DFT results

[r2SCAN, intrinsic part, bands filled at 300 K] Hf1 Sb1 Ta2 (P42/mmc, tetragonal): σ_SH (r2SCAN) = -704 ħ/e S/cm, r2SCAN spin Hall conductivity with spin polarization parallel to the spin current = 69 ħ/e S/cm